Calculated properties

Tl2PmYSe4 (P2/m) by r2SCAN+rVV10 => zz component of the Y electric-field-gradient tensor in its principal axis system 0.78 ×10²¹ V/m², electric field gradient asymmetry η at the yttrium nucleus 0.33
CsCa2Br5 (No. 71) by r2SCAN+rVV10 => zz component of the Cs electric-field-gradient tensor in its principal axis system -5.87 ×10²¹ V/m², electric field gradient asymmetry η at the cesium nucleus 0.68, absolute value of the nuclear quadrupole coupling constant of cesium 0.487 MHz, highest nuclear quadrupole resonance frequency of cesium 0.099 MHz, zz component of the Ca electric-field-gradient tensor in its principal axis system -0.52 ×10²¹ V/m², electric field gradient asymmetry η at the calcium nucleus 0.34
Sr2CaWO6 (I4/m) by r2SCAN => zz component of the Sr electric-field-gradient tensor in its principal axis system -8.51 ×10²¹ V/m², electric field gradient asymmetry η at the strontium nucleus 0.00, absolute value of the nuclear quadrupole coupling constant of strontium 62.7 MHz, highest nuclear quadrupole resonance frequency of strontium 10.5 MHz, zz component of the Ca electric-field-gradient tensor in its principal axis system -0.54 ×10²¹ V/m², electric field gradient asymmetry η at the calcium nucleus 0.00
PaNpO6 (No. 139) by r2SCAN => zz component of the Pa electric-field-gradient tensor in its principal axis system -10.8 ×10²¹ V/m², electric field gradient asymmetry η at the protactinium nucleus 0.00, zz component of the Np electric-field-gradient tensor in its principal axis system -49.9 ×10²¹ V/m², electric field gradient asymmetry η at the neptunium nucleus 0.00
TiV6Mo5 (No. 65) by r2SCAN => zz component of the Ti electric-field-gradient tensor in its principal axis system -0.47 ×10²¹ V/m², electric field gradient asymmetry η at the titanium nucleus 0.06, absolute value of the nuclear quadrupole coupling constant of titanium 2.79 MHz, highest nuclear quadrupole resonance frequency of titanium 0.597 MHz
RbKZn2Sb2 (No. 164) by r2SCAN+rVV10 => zz component of the Rb electric-field-gradient tensor in its principal axis system -3.01 ×10²¹ V/m², electric field gradient asymmetry η at the rubidium nucleus 0.00, absolute value of the nuclear quadrupole coupling constant of rubidium 9.70 MHz, highest nuclear quadrupole resonance frequency of rubidium 4.85 MHz, zz component of the K electric-field-gradient tensor in its principal axis system -0.63 ×10²¹ V/m², electric field gradient asymmetry η at the potassium nucleus 0.00
YCo3Si2 (No. 191) by r2SCAN => zz component of the Y electric-field-gradient tensor in its principal axis system 4.26 ×10²¹ V/m², electric field gradient asymmetry η at the yttrium nucleus 0.00, zz component of the Co electric-field-gradient tensor in its principal axis system -2.90 ×10²¹ V/m², electric field gradient asymmetry η at the cobalt nucleus 0.04, absolute value of the nuclear quadrupole coupling constant of cobalt 29.5 MHz, highest nuclear quadrupole resonance frequency of cobalt 6.31 MHz
Cu6MgOF11 (No. 1) by r2SCAN+U => zz component of the Mg electric-field-gradient tensor in its principal axis system 2.00 ×10²¹ V/m², electric field gradient asymmetry η at the magnesium nucleus 0.82, absolute value of the nuclear quadrupole coupling constant of magnesium 9.63 MHz, highest nuclear quadrupole resonance frequency of magnesium 2.62 MHz, zz component of the O electric-field-gradient tensor in its principal axis system 2.62 ×10²¹ V/m², electric field gradient asymmetry η at the oxygen nucleus 0.43
Rb2TlCo2F7 (No. 44) by r2SCAN+U => zz component of the Co electric-field-gradient tensor in its principal axis system 9.28 ×10²¹ V/m², electric field gradient asymmetry η at the cobalt nucleus 0.18, absolute value of the nuclear quadrupole coupling constant of cobalt 94.2 MHz, highest nuclear quadrupole resonance frequency of cobalt 20.1 MHz
LaSc2Zn3 (P4/mmm) by r2SCAN => zz component of the La electric-field-gradient tensor in its principal axis system -15.5 ×10²¹ V/m², electric field gradient asymmetry η at the lanthanum nucleus 0.00, absolute value of the nuclear quadrupole coupling constant of lanthanum 77.3 MHz, highest nuclear quadrupole resonance frequency of lanthanum 16.6 MHz, zz component of the Sc electric-field-gradient tensor in its principal axis system 0.72 ×10²¹ V/m², electric field gradient asymmetry η at the scandium nucleus 0.00
YNiC (No. 131) by r2SCAN => zz component of the C electric-field-gradient tensor in its principal axis system -2.50 ×10²¹ V/m², electric field gradient asymmetry η at the carbon nucleus 0.01
La2Rh2Cu (Immm) by r2SCAN => zz component of the Cu electric-field-gradient tensor in its principal axis system 7.38 ×10²¹ V/m², electric field gradient asymmetry η at the copper nucleus 0.40, absolute value of the nuclear quadrupole coupling constant of copper 39.3 MHz, highest nuclear quadrupole resonance frequency of copper 20.2 MHz